Calculated properties

| formula | system | theory | remark | Sn Bader charge [e] | Q$_{Bader}$(ligands, total) [e] | outward displacement Δz of the tin atom [Å] | length of the shortest bond between Sn and a surface atom [Å] | no. of Sn-surface bonds left |
|---|---|---|---|---|---|---|---|---|
| bare rutile SnO2(110) | top Sn atom (originally bonded to 5 O) carrying 2 OCH3 (the surface has 2 H on its O atoms), 1.29 nm² cell | r2SCAN+rVV10 | a state may be metastable; sensitive to the slab's thickness | 2.50 | -1.20 | 1.10 | 2.03 | 4 |